| crystal | symmetry | system | method | remark | substitutional energy [eV] |
|---|---|---|---|---|---|
| Co3Si | No. 194 | magnesium substitutional on cobalt (Mg_Co), 1/18 substitution | MS-B86bl | doubtful: it includes the strain energy of another functional's geometry | 1.3 |
| Pd4Ag3Cu | No. 12 | mercury substitutional on silver (Hg_Ag) (next to 4 Ag and 8 Pd), 1/12 substitution | r²SCAN+SOC | doubtful: it includes the strain energy of another functional's geometry | -0.4 |
| RbTlBr3 | R-3 | Zn substituting for Tl (site 1 of 2), 1 in 6 | r²SCAN | - | 0.0 |
| YCuAs2 | No. 12 | aluminum substitutional on arsenic (Al_As) (4-fold site), 1/16 substitution | GGA-PBEsol | doubtful: the cells may differ in a second way, such as a distortion that only some of them made, so their differences needn't come from the stated change | 1.9 |
| SnGe5 | No. 25 | phosphorus substitutional on germanium (P_Ge) (site 4 of 7), 1/20 substitution | HSE | doubtful: it includes the strain energy of another functional's geometry | 0.7 |
| MgHfAl2 | No. 123 | silver substitutional on magnesium (Ag_Mg), 1/8 substitution | OFR2 | doubtful: it includes the strain energy of another functional's geometry | -0.2 |
| Pb2SSe | Pmmm | Sb substituting for Se (site 2 of 2), 1 in 6 | MACE-MPA-0 (machine-learned potential) | - | 1.7 |
| Na3TaS4 | No. 121 | ruthenium substitutional on tantalum (Ru_Ta), 1/5 substitution | MACE-MPA-0 (machine-learned potential) | - | 4.6 |